Computed values

- VTiHfN3 (No. 156), (11-20)-plane biaxial strain: +1.6%: PBE (remark: doubtful) a 3.104 Å, unit-cell edge length c 7.493 Å, mass per unit volume 8.598 g/cm3, average nearest-neighbor distance ⟨dNN⟩ 2.145 Å, shortest V–neighbor distance in the first coordination shell 2.110 Å, longest V bond length in the first coordination shell 2.177 Å
- VTaO5 (No. 6), at a pressure of 9 GPa: LDA a 3.647 Å, unit cell dimension b 3.509 Å, unit-cell edge length c 5.957 Å, mass per unit volume 6.795 g/cm3, average nearest-neighbor distance ⟨dNN⟩ 1.809 Å
- CuAl2B6 (C2/m), -3.6% biaxial strain in the (001) plane: PBEsol a 7.957 Å, unit cell dimension b 2.896 Å, unit-cell edge length c 6.385 Å, mass per unit volume 4.137 g/cm3, average nearest-neighbor distance ⟨dNN⟩ 1.885 Å, shortest Al–neighbor distance in the first coordination shell 2.262 Å
- InY2AlN4 (P-4m2): PBE a 3.736 Å, unit-cell edge length c 8.721 Å, mass per unit volume 5.123 g/cm3, average nearest-neighbor distance ⟨dNN⟩ 2.136 Å, shortest Al–neighbor distance in the first coordination shell 1.964 Å, longest Al bond length in the first coordination shell 1.964 Å
- NiAgCo6 (No. 187): PBEsol a 5.053 Å, unit-cell edge length c 4.050 Å, mass per unit volume 9.645 g/cm3, average nearest-neighbor distance ⟨dNN⟩ 2.447 Å
- chalcopyrite silver indium sulfide, (110)-plane biaxial strain: -3%: r2SCAN a 5.909 Å, unit-cell edge length c 10.99 Å, mass per unit volume 4.974 g/cm3, average nearest-neighbor distance ⟨dNN⟩ 2.480 Å, shortest Ag–neighbor distance in the first coordination shell 2.538 Å, longest Ag bond length in the first coordination shell 2.544 Å [lab value: unstrained AgInS2 (chalcopyrite, I-42d): a = 5.828, c = 11.19 Å (298 K, low-temperature form), density 4.97 g/cm³]
- ordered Hf0.5Zr0.5O2 (No. 166), at a pressure of 4.5 GPa: r2SCAN a 3.561 Å, unit-cell edge length c 17.44 Å, mass per unit volume 8.681 g/cm3, average nearest-neighbor distance ⟨dNN⟩ 2.171 Å, shortest O–neighbor distance in the first coordination shell 2.164 Å, longest O bond length in the first coordination shell 2.196 Å
- Ni2FeMn (No. 119): PBEsol (remark: not the ground state) a 3.493 Å, unit-cell edge length c 7.337 Å, mass per unit volume 8.466 g/cm3, average nearest-neighbor distance ⟨dNN⟩ 2.470 Å, shortest Fe–neighbor distance in the first coordination shell 2.470 Å, longest Fe bond length in the first coordination shell 2.533 Å